formula	symmetry	case	functional	remark	γ_surf [J m-2]
AuSb2	Pa-3	(001) surface, 10.2 Å film	r2SCAN+D4	doubtful: it includes the strain energy of another functional's geometry	0.5
monoclinic TiTaSi4 (titanium tantalum silicide)	#11	(010) facet, 5.3 Å film	LDA	-	1.8
monoclinic Hf2Zr2AuCu intermetallic	#12	(100) facet, 22.5 Å film	PBE	doubtful: it includes the strain energy of another functional's geometry	2.3
hexagonal SrPtAs (strontium platinum arsenide)	#194	(11-20) facet, 8.6 Å film	PW91	doubtful: it includes the strain energy of another functional's geometry	0.9